formula & system & functional & remark & result \\
\hline
a-Si3N4 with an areal density of 4.3 per nm² for NH2 and 4.3 per nm² for NH & reaction N-H* + Ru(tmm)(CO)3 → N-Ru(CO)3(tmm·H)* (Ru(tmm)(CO)3 = tricarbonyl(trimethylenemethane)ruthenium) at a full inhibitor layer of trichloro(propyl)silane (bound by Si(nPr)Cl3 + H* → SiC3H7Cl2* + HCl; 2.6 per nm²), less one molecule per cell,, A = 1.16 nm², P = 10 Pa & transition-state theory on r²SCAN+rVV10 & not checked against measurements; from a constrained structure, not a true saddle; its edge-sharing tetrahedra may be unusually reactive; one patch of a glass that a learned potential made; the product can fall back, so it assumes a further step that takes 1 s; the slab has a lower form; the true top may be higher; with estimated vibrations & log10(r_net / s⁻¹) per site at 150 °C, competing reactions neglected -22.5; log10(r_net / s⁻¹) per site at 250 °C, competing reactions neglected -20.8; log10(r_net / s⁻¹) per site at 350 °C, competing reactions neglected -19.6 \\
amorphous SiO2 with 4.1 OH per 100 Å² of surface & reaction [C4H9O3P]H* + MoO2Cl2 → [C4H9O3P]MoO2Cl* + HCl at a full inhibitor layer of butylphosphonic acid (bound by BuPO3H2 + OH* → PC4H10O3* + H2O; 3.4 per nm²), less one molecule per cell,, A = 1.45 nm², P = 10 Pa & transition-state theory on HSE06-D3(BJ)//r²SCAN+rVV10 & not checked against measurements; a chelated product may be lower; one patch of a glass that a learned potential made; the slab has a lower form; with estimated vibrations & log10(r_net / s⁻¹) per site at 250 °C, competing reactions neglected 4.2; log10(r_net / s⁻¹) per site at 400 °C, competing reactions neglected 4.0; log10(r_net / s⁻¹) per site at 550 °C, competing reactions neglected 3.7 \\